Formula, Space group, Case, Method, Result
Ti3TaIn2C2, P3m1, "W substituting for Ta, 1 in 4", vdW-DF2, N(E) within ~0.4 eV of EF 0.387 states/eV per atom
TaFePt2, I4/mmm, "neutral Fe vacancy, 36-atom cell", OFR2, N(E) within ~0.4 eV of EF 0.569 states/eV per atom; spin polarisation near the Fermi level -41.23 %; net spin magnetic moment per cell 19.01 μ_B; maximum spin magnetic moment on a single atom 2.523 μ_B